DFT results

initially bare GaAs(110), after adsorbing 0.7 HBr per nm², 1.35 nm² cell by r2SCAN+rVV10 (remark: from a provisional projection) → mean ICOHP of the intact back bonds to As before the modification (surface Ga bonded to 1 Br of the added atoms) -5.45 eV, mean ICOHP of the intact back bonds to As after the modification (surface Ga bonded to 1 Br of the added atoms) -4.80 eV
Cl-covered In0.5Ga0.5As(110) at a coverage of 4.1 Cl atoms/nm², starting from the clean surface, 1.46 nm² cell by r2SCAN+rVV10 (remark: a rebuilt layer, which a real surface needn't reach; from a provisional projection; the alloy is an ordered stand-in) → mean ICOHP of the intact back bonds to As before the modification (lifted surface In bonded to 2 Cl of the added atoms) -4.79 eV, mean ICOHP of the intact back bonds to As after the modification (lifted surface In bonded to 2 Cl of the added atoms) -4.03 eV